| compound | symmetry | case | theory | result |
|---|---|---|---|---|
| orthorhombic In3GaP4 | Pmm2, #25 | +3% biaxial strain in the (001) plane, other dimensions held | DFT (r2SCAN) | m_h* (harmonic average over directions) 0.158 m₀ |
| monoclinic RuCo | C2/m, #12 | +2.25% uniaxial strain along [010], other dimensions held | DFT-PBE | density of states within about 0.2 eV of the Fermi energy 1.305 states/eV per atom; average electron speed at the Fermi level 2.991 10⁵ m/s; spin polarisation in the vicinity of the Fermi level 5.90 %; largest local spin magnetic moment μ_spin 1.102 μB; E_strained − E_unstrained 7.296 meV atom⁻¹; uniaxial stress σ (positive in tension) 8.469 GPa |